Relaxed structures from a DFT study of interstitial Ti at the perfect screw dislocation in Si (Fd-3m)

They can include metastable forms and reference structures, such as a clean host or a free molecule. Learned potentials proposed many of the starting structures, and made any amorphous part.

The defect in the dipole's cell (Si576Ti, net moment 2 μB), relaxed in r2SCAN:
577
Lattice="20.3435 -18.8596 1.9249 19.8426 18.8596 -1.9245 0 0 15.3992" pbc="T T T"
Si 28.887 9.819 -0.945
Si 13.285 8.965 -0.693
Si 26.653 9.076 -0.727
Si 13.279 6.61 -0.627
Si 15.506 9.769 -0.557
Si 24.412 13.009 -0.574
Si 17.764 5.874 -0.462
Si 24.438 5.926 -0.527
Si 19.983 6.68 -0.45
Si 19.975 9.036 -0.496
Si 22.195 9.843 -0.535
Si 15.507 12.126 -0.529
Si 22.19 12.202 -0.487
Si 17.724 12.932 -0.454
Si 17.791 3.52 -0.32
Si 17.703 15.288 -0.328
Si 19.914 16.102 -0.299
Si 19.85 18.454 -0.052
Si 15.735 0.364 -0.027
Si 39.061 0.383 0.001
Si 13.569 -0.45 0.051
Si 5.594 0.442 0.081
Si 28.79 0.51 0.294
Si 24.647 -3.507 0.395
Si 13.503 -2.809 0.363
Si 5.484 2.786 0.36
Si 26.869 -2.702 0.535
Si 34.568 3.427 0.513
Si 11.317 -3.696 0.649
Si 32.291 2.617 0.572
Si 7.716 3.51 0.61
Si 11.302 -6.015 0.726
Si 7.71 5.884 0.704
Si 29.147 -6.67 0.834
Si 30.009 6.689 0.89
Si 30.011 9.044 0.94
Si 9.052 -6.682 1.05
Si 9.925 6.653 1.05
Si 9.926 9.017 0.968
Si 31.362 -5.901 1.176
Si 27.758 6.01 1.184
Si 12.162 9.761 1.187
Si 25.544 9.851 1.245
Si 31.357 -3.525 1.267
Si 27.729 3.693 1.273
Si 14.41 5.844 1.345
Si 25.544 12.215 1.303
Si 6.763 -2.662 1.379
Si 12.203 2.68 1.351
Si 16.633 6.642 1.437
Si 23.323 6.707 1.408
Si 16.628 8.997 1.384
Si 23.318 9.064 1.374
Si 18.848 9.803 1.427
Si 14.383 12.91 1.382
Si 4.545 -3.487 1.498
Si 33.59 -2.803 1.509
Si 25.551 2.791 1.538
Si 14.425 3.487 1.493
Si 21.104 5.901 1.482
Si 18.841 12.158 1.465
Si 21.058 12.966 1.46
Si 10.284 -0.546 1.605
Si 18.915 2.734 1.639
Si 21.126 3.545 1.617
Si 21.031 15.32 1.598
Si 33.468 -0.456 1.788
Si 25.502 0.431 1.842
Si 23.336 -0.384 1.918
Si 35.7 0.338 1.889
Si 2.196 0.416 1.904
Si 12.404 0.356 1.885
Si 18.99 0.384 1.905
Si 16.782 -0.43 1.956
Si 6.674 -0.338 2.028
Si 19.156 -16.127 2.176
Si 21.367 -15.307 2.202
Si 21.279 -3.541 2.209
Si 16.833 -2.782 2.189
Si 21.348 -12.952 2.337
Si 19.088 -6.7 2.342
Si 21.307 -5.895 2.35
Si 14.619 -3.584 2.294
Si 23.491 -2.726 2.254
Si 35.701 2.669 2.35
Si 4.358 3.575 2.286
Si 16.876 -12.219 2.377
Si 23.566 -12.148 2.41
Si 16.874 -9.86 2.435
Si 23.565 -9.79 2.441
Si 19.097 -9.057 2.385
Si 14.632 -5.938 2.428
Si 14.646 -12.999 2.512
Si 25.792 -6.628 2.512
Si 10.152 -2.768 2.516
Si 12.4 -9.072 2.649
Si 25.786 -8.984 2.577
Si 12.413 -6.726 2.64
Si 28.044 -3.496 2.579
Si 31.136 3.511 2.57
Si 28.03 -5.864 2.698
Si 8.812 2.869 2.656
Si 31.139 5.867 2.736
Si 28.803 0.559 2.814
Si 8.708 0.564 2.933
Si 28.886 9.84 2.917
Si 7.932 -5.863 3.041
Si 11.059 5.85 3.043
Si 32.51 -6.748 3.1
Si 28.898 2.867 3.097
Si 7.944 -3.495 3.157
Si 30.254 -2.772 3.216
Si 11.06 3.484 3.184
Si 13.284 6.634 3.229
Si 26.656 6.719 3.168
Si 13.279 8.996 3.162
Si 26.658 9.076 3.151
Si 24.435 5.931 3.333
Si 15.507 9.775 3.292
Si 22.192 9.836 3.312
Si 15.501 12.13 3.317
Si 24.409 12.999 3.265
Si 34.715 -3.593 3.43
Si 17.758 5.866 3.386
Si 19.977 6.674 3.396
Si 19.972 9.03 3.351
Si 22.188 12.193 3.359
Si 17.721 12.933 3.397
Si 36.928 -2.792 3.539
Si 3.396 -2.719 3.479
Si 15.564 2.698 3.475
Si 17.78 3.51 3.526
Si 24.447 3.577 3.462
Si 17.699 15.288 3.526
Si 22.24 2.765 3.565
Si 19.909 16.103 3.556
Si 26.769 -0.342 3.716
Si 3.241 -0.379 3.818
Si 36.877 -0.439 3.771
Si 15.606 0.357 3.831
Si 22.292 0.415 3.832
Si 32.499 0.36 3.839
Si 39.082 0.382 3.828
Si 19.834 18.453 3.822
Si 13.38 -0.456 3.933
Si 20.102 -0.404 3.859
Si 5.406 0.438 3.899
Si 22.492 -16.095 4.101
Si 18.054 -15.338 4.143
Si 17.952 -3.568 4.129
Si 20.164 -2.755 4.105
Si 30.384 -0.551 4.131
Si 24.638 -3.489 4.241
Si 13.489 -2.8 4.213
Si 5.471 2.796 4.211
Si 18.002 -12.984 4.284
Si 24.687 -12.931 4.337
Si 20.225 -12.179 4.27
Si 20.221 -9.822 4.312
Si 15.754 -6.722 4.339
Si 22.439 -6.659 4.3
Si 17.973 -5.923 4.261
Si 34.503 3.5 4.275
Si 15.754 -9.078 4.374
Si 22.444 -9.018 4.352
Si 24.662 -5.851 4.393
Si 26.859 -2.669 4.358
Si 32.286 2.68 4.39
Si 13.516 -12.219 4.46
Si 26.91 -12.15 4.507
Si 13.533 -9.871 4.521
Si 26.911 -9.795 4.518
Si 11.256 -3.517 4.465
Si 7.656 3.686 4.495
Si 11.261 -5.89 4.566
Si 7.67 6.005 4.569
Si 29.149 -6.686 4.689
Si 30.01 6.667 4.717
Si 29.141 -9.045 4.763
Si 9.93 9.025 4.819
Si 30.013 9.028 4.781
Si 9.046 -6.659 4.912
Si 9.922 6.667 4.895
Si 31.402 -6.023 5.012
Si 27.798 5.888 5.045
Si 31.416 -3.704 5.083
Si 27.802 3.513 5.138
Si 12.16 9.774 5.064
Si 25.528 9.874 5.093
Si 6.772 -2.694 5.2
Si 12.213 2.65 5.229
Si 14.409 5.831 5.192
Si 16.629 8.995 5.231
Si 23.311 9.065 5.225
Si 25.53 12.227 5.156
Si 14.388 12.903 5.239
Si 4.551 -3.503 5.336
Si 14.433 3.469 5.347
Si 21.096 5.904 5.332
Si 16.633 6.637 5.287
Si 23.313 6.709 5.261
Si 18.851 9.8 5.275
Si 18.846 12.156 5.312
Si 21.065 12.968 5.307
Si 33.602 -2.817 5.362
Si 25.574 2.785 5.386
Si 21.042 15.325 5.443
Si 8.689 0.534 5.454
Si 18.905 2.734 5.485
Si 21.115 3.55 5.465
Si 33.663 -0.457 5.673
Si 6.57 -0.371 5.733
Si 18.969 0.383 5.731
Si 25.688 0.441 5.661
Si 16.779 -0.434 5.76
Si 23.464 -0.375 5.761
Si 2.197 0.413 5.803
Si 35.827 0.357 5.754
Si 12.3 0.326 5.88
Si 19.173 -16.128 6.033
Si 16.825 -2.784 6.029
Si 21.381 -15.314 6.051
Si 14.614 -3.59 6.139
Si 21.291 -3.531 6.064
Si 23.507 -2.718 6.113
Si 35.673 2.696 6.114
Si 4.359 3.574 6.142
Si 21.351 -12.958 6.184
Si 16.879 -12.207 6.233
Si 19.099 -9.049 6.237
Si 19.093 -6.693 6.195
Si 21.314 -5.887 6.202
Si 14.656 -13.004 6.334
Si 23.571 -12.155 6.259
Si 16.876 -9.85 6.284
Si 23.566 -9.799 6.29
Si 14.629 -5.944 6.268
Si 25.793 -9.016 6.421
Si 12.404 -6.719 6.443
Si 25.787 -6.654 6.356
Si 28.011 -3.503 6.4
Si 8.82 2.756 6.362
Si 31.118 3.484 6.438
Si 12.399 -9.074 6.46
Si 28.012 -5.87 6.541
Si 10.161 -2.877 6.511
Si 31.133 5.853 6.573
Si 30.363 -0.582 6.652
Si 10.265 -0.572 6.785
Si 28.886 9.821 6.758
Si 7.915 -5.857 6.902
Si 30.26 -2.888 6.924
Si 11.042 5.845 6.886
Si 32.506 -6.732 6.997
Si 7.914 -3.493 7.038
Si 11.028 3.478 7.006
Si 26.65 6.728 6.968
Si 13.285 8.963 7.006
Si 26.653 9.076 6.972
Si 28.911 2.758 7.079
Si 13.279 6.609 7.073
Si 15.507 9.765 7.141
Si 24.412 13.009 7.126
Si 17.764 5.874 7.238
Si 24.436 5.926 7.174
Si 19.974 9.035 7.204
Si 22.195 9.843 7.165
Si 15.508 12.121 7.168
Si 22.189 12.201 7.213
Si 17.726 12.924 7.245
Si 34.717 -3.606 7.283
Si 3.415 -2.721 7.322
Si 15.58 2.706 7.335
Si 24.446 3.571 7.303
Si 19.982 6.68 7.25
Si 36.926 -2.796 7.395
Si 22.236 2.765 7.405
Si 17.791 3.52 7.381
Si 17.706 15.278 7.372
Si 19.914 16.099 7.4
Si 32.4 0.314 7.55
Si 22.289 0.412 7.636
Si 3.371 -0.378 7.678
Si 20.082 -0.404 7.686
Si 26.668 -0.373 7.706
Si 36.881 -0.447 7.66
Si 15.735 0.364 7.673
Si 39.066 0.38 7.701
Si 19.851 18.451 7.65
Si 13.569 -0.45 7.752
Si 5.594 0.442 7.781
Si 22.492 -16.093 7.964
Si 18.039 -15.338 7.986
Si 17.943 -3.564 7.975
Si 20.155 -2.754 7.951
Si 28.788 0.532 7.981
Si 18.011 -12.984 8.129
Si 20.23 -12.178 8.116
Si 22.439 -6.663 8.149
Si 17.966 -5.92 8.109
Si 24.647 -3.506 8.094
Si 13.503 -2.809 8.064
Si 5.485 2.786 8.06
Si 34.509 3.474 8.084
Si 24.69 -12.93 8.195
Si 20.223 -9.823 8.159
Si 15.749 -9.078 8.222
Si 22.444 -9.02 8.199
Si 15.745 -6.721 8.189
Si 24.662 -5.864 8.24
Si 26.869 -2.698 8.234
Si 32.298 2.636 8.211
Si 13.519 -12.222 8.297
Si 7.717 3.51 8.309
Si 26.905 -12.129 8.405
Si 13.52 -9.858 8.358
Si 26.909 -9.779 8.395
Si 11.303 -6.012 8.428
Si 11.316 -3.694 8.351
Si 7.71 5.884 8.403
Si 29.146 -6.672 8.533
Si 29.145 -9.036 8.615
Si 30.015 6.67 8.566
Si 30.02 9.03 8.632
Si 9.925 6.652 8.749
Si 9.926 9.015 8.668
Si 9.052 -6.68 8.753
Si 31.363 -5.907 8.876
Si 27.745 3.686 8.946
Si 27.762 6.004 8.878
Si 12.162 9.758 8.887
Si 25.544 9.851 8.944
Si 31.358 -3.534 8.967
Si 14.41 5.844 9.045
Si 25.544 12.215 9.003
Si 6.762 -2.662 9.081
Si 12.203 2.68 9.051
Si 16.633 6.642 9.138
Si 23.324 6.707 9.109
Si 16.628 8.998 9.084
Si 23.318 9.064 9.074
Si 18.848 9.801 9.128
Si 14.386 12.9 9.08
Si 4.545 -3.487 9.199
Si 33.595 -2.825 9.208
Si 25.564 2.791 9.231
Si 14.424 3.487 9.193
Si 21.105 5.901 9.183
Si 18.841 12.156 9.166
Si 21.058 12.964 9.16
Si 10.283 -0.544 9.306
Si 18.916 2.734 9.34
Si 21.127 3.545 9.318
Si 21.03 15.318 9.298
Si 33.487 -0.487 9.484
Si 25.504 0.432 9.541
Si 23.339 -0.384 9.618
Si 35.708 0.33 9.587
Si 2.196 0.414 9.605
Si 12.404 0.356 9.585
Si 18.989 0.384 9.605
Si 16.782 -0.431 9.656
Si 6.674 -0.337 9.729
Si 19.161 -16.128 9.876
Si 21.37 -15.306 9.902
Si 21.28 -3.541 9.909
Si 16.832 -2.784 9.888
Si 35.683 2.677 9.917
Si 21.35 -12.951 10.032
Si 19.089 -6.7 10.041
Si 21.308 -5.895 10.049
Si 14.619 -3.586 9.994
Si 23.491 -2.726 9.954
Si 4.358 3.575 9.986
Si 16.879 -12.219 10.078
Si 23.568 -12.147 10.108
Si 16.875 -9.86 10.127
Si 23.567 -9.79 10.14
Si 19.097 -9.056 10.084
Si 14.63 -5.941 10.125
Si 14.655 -13.023 10.167
Si 25.793 -6.628 10.211
Si 10.151 -2.766 10.217
Si 12.41 -9.086 10.33
Si 25.787 -8.984 10.276
Si 12.415 -6.737 10.338
Si 28.046 -3.496 10.277
Si 31.151 3.477 10.256
Si 28.031 -5.864 10.397
Si 8.812 2.87 10.356
Si 31.15 5.839 10.417
Si 28.811 0.558 10.501
Si 8.707 0.565 10.633
Si 28.891 9.83 10.609
Si 7.932 -5.863 10.742
Si 11.059 5.85 10.743
Si 32.511 -6.751 10.8
Si 28.905 2.864 10.782
Si 26.66 9.075 10.848
Si 7.944 -3.494 10.858
Si 30.256 -2.773 10.912
Si 11.06 3.484 10.884
Si 13.284 6.634 10.929
Si 26.662 6.719 10.863
Si 13.279 8.996 10.863
Si 24.44 5.931 11.032
Si 15.507 9.775 10.993
Si 22.192 9.836 11.012
Si 15.502 12.13 11.02
Si 24.408 12.999 10.965
Si 34.72 -3.608 11.13
Si 17.758 5.867 11.086
Si 19.978 6.675 11.097
Si 19.972 9.031 11.052
Si 22.188 12.193 11.059
Si 17.721 12.933 11.097
Si 36.93 -2.801 11.234
Si 3.395 -2.719 11.18
Si 15.564 2.698 11.175
Si 17.78 3.511 11.226
Si 24.457 3.576 11.156
Si 17.698 15.288 11.226
Si 22.246 2.765 11.264
Si 19.907 16.103 11.255
Si 26.777 -0.343 11.412
Si 36.878 -0.451 11.467
Si 3.24 -0.379 11.52
Si 32.534 0.318 11.532
Si 15.606 0.356 11.531
Si 22.294 0.415 11.531
Si 39.08 0.377 11.528
Si 19.832 18.452 11.524
Si 13.38 -0.457 11.633
Si 20.103 -0.404 11.559
Si 5.405 0.438 11.6
Si 22.492 -16.096 11.802
Si 18.046 -15.342 11.84
Si 17.952 -3.569 11.828
Si 20.164 -2.755 11.805
Si 30.395 -0.548 11.818
Si 24.64 -3.488 11.939
Si 13.489 -2.801 11.912
Si 5.47 2.796 11.911
Si 34.556 3.459 11.877
Si 18.014 -12.986 11.976
Si 24.686 -12.931 12.036
Si 20.233 -12.179 11.967
Si 20.223 -9.822 12.009
Si 15.755 -6.725 12.037
Si 22.44 -6.658 11.999
Si 17.974 -5.924 11.959
Si 13.528 -12.242 12.133
Si 15.757 -9.083 12.068
Si 22.445 -9.017 12.051
Si 24.663 -5.851 12.093
Si 26.86 -2.669 12.056
Si 32.273 2.614 12.073
Si 26.909 -12.15 12.207
Si 13.539 -9.887 12.206
Si 26.911 -9.795 12.218
Si 11.256 -3.519 12.162
Si 7.655 3.686 12.196
Si 11.262 -5.893 12.258
Si 7.669 6.005 12.269
Si 29.149 -6.687 12.388
Si 30.023 6.65 12.406
Si 29.141 -9.045 12.463
Si 9.93 9.026 12.519
Si 30.014 9.015 12.477
Si 9.049 -6.666 12.608
Si 9.922 6.668 12.595
Si 31.402 -6.023 12.711
Si 27.803 5.891 12.743
Si 31.415 -3.704 12.781
Si 27.809 3.517 12.824
Si 12.16 9.776 12.764
Si 25.53 9.873 12.791
Si 6.771 -2.694 12.9
Si 12.213 2.65 12.929
Si 14.409 5.832 12.892
Si 16.628 8.997 12.933
Si 23.313 9.066 12.924
Si 25.53 12.226 12.855
Si 14.388 12.906 12.942
Si 4.551 -3.504 13.036
Si 14.433 3.47 13.047
Si 21.098 5.904 13.031
Si 16.633 6.638 12.988
Si 23.316 6.709 12.959
Si 18.851 9.802 12.976
Si 18.845 12.16 13.013
Si 21.064 12.969 13.007
Si 33.607 -2.832 13.059
Si 25.579 2.784 13.085
Si 21.041 15.326 13.143
Si 8.688 0.534 13.154
Si 18.907 2.735 13.184
Si 21.118 3.55 13.163
Si 33.666 -0.484 13.383
Si 6.569 -0.37 13.434
Si 35.821 0.346 13.437
Si 18.97 0.383 13.43
Si 25.694 0.439 13.357
Si 16.779 -0.434 13.459
Si 23.467 -0.375 13.459
Si 2.194 0.413 13.503
Si 12.3 0.325 13.579
Si 19.164 -16.133 13.729
Si 16.825 -2.784 13.728
Si 21.375 -15.317 13.75
Si 14.614 -3.591 13.838
Si 21.292 -3.53 13.763
Si 23.509 -2.717 13.812
Si 35.684 2.674 13.818
Si 4.356 3.574 13.842
Si 21.352 -12.96 13.883
Si 16.907 -12.211 13.933
Si 19.103 -9.049 13.935
Si 19.095 -6.692 13.894
Si 21.315 -5.886 13.901
Si 14.691 -12.994 14
Si 23.571 -12.156 13.959
Si 16.882 -9.853 13.977
Si 23.565 -9.799 13.99
Si 14.631 -5.946 13.964
Ti 33.364 4.252 13.981
Si 12.394 -9.077 14.135
Si 25.793 -9.017 14.12
Si 12.403 -6.719 14.136
Si 25.788 -6.655 14.055
Si 28.011 -3.503 14.098
Si 8.82 2.756 14.062
Si 28.012 -5.87 14.24
Si 10.162 -2.879 14.209
Si 31.031 3.44 14.153
Si 30.361 -0.578 14.335
Si 31.103 5.875 14.307
Si 10.265 -0.573 14.484
Si 7.916 -5.86 14.598
Si 30.259 -2.884 14.62
Si 11.042 5.846 14.585
Si 32.506 -6.728 14.698
Si 7.914 -3.495 14.735
Si 11.028 3.479 14.706
Si 26.652 6.728 14.667
Si 28.849 2.735 14.8
Si 34.716 -3.601 14.988
Si 3.415 -2.721 15.021
Si 15.581 2.706 15.033
Si 24.448 3.572 15.002
Si 36.924 -2.788 15.092
Si 22.237 2.765 15.103
Si 32.394 0.32 15.233
Si 22.29 0.412 15.334
Si 3.37 -0.377 15.377
Si 20.083 -0.403 15.385
Si 26.665 -0.377 15.406
Si 36.873 -0.436 15.357
Si 22.488 -16.094 15.663
Si 18.036 -15.336 15.682
Si 17.945 -3.561 15.674
Si 20.157 -2.753 15.65
Si 18.016 -12.987 15.835
Si 20.233 -12.18 15.818
Si 22.438 -6.664 15.849
Si 17.97 -5.916 15.809
Si 24.688 -12.93 15.896
Si 20.222 -9.824 15.859
Si 15.772 -9.069 15.92
Si 22.444 -9.021 15.899
Si 15.749 -6.712 15.889
Si 24.662 -5.865 15.94
Si 13.521 -12.119 16.01
Si 26.904 -12.129 16.105
Si 13.522 -9.783 16.057
Si 26.909 -9.779 16.095
Si 29.145 -9.034 16.315
